{"compound": "(C₂H₁₀N₂)(Br₂)Br₂", "space_group": "C2/c, No. 15", "method": "r²SCAN+rVV10", "net spin moment [Bohr magnetons per atom]": 0.0}
{"compound": "TmPt2Sn", "space_group": "P63/mmc", "method": "DFT-PBE", "cell volume per atom [Å³/atom]": 20}
{"compound": "PtGeI₆", "space_group": "R-3, No. 148", "method": "r²SCAN with spin-orbit coupling", "VB-edge spin splitting Δ_v from r2SCAN [meV]": 0.000, "Rashba spin-orbit coupling strength at the top of the valence band in r2SCAN [eV Å]": 0.00, "r2SCAN spin splitting at the conduction band minimum [meV]": 0.000, "Rashba coupling strength α_R at the bottom of the conduction band in r2SCAN [eV Å]": 0.00, "r2SCAN VBM valley splitting [meV]": 0.000}
{"compound": "Be₂Hf", "space_group": "P6/mmm, No. 191", "method": "DFT-r2SCAN", "shear modulus G [GPa]": 110.8, "modulus of elasticity in tension [GPa]": 259}